DFT results

At the WC level, orthorhombic Ti4PdAu [Cmmm] shows a calculated energy band gap of 0.00 eV.